Simulation summary

With r2SCAN+rVV10, we obtain for cubic Ca-Cd-Pb compound Ca₄Cd₃Pb (space group Im3̄m) a formation enthalpy of -0.5 eV atom⁻¹.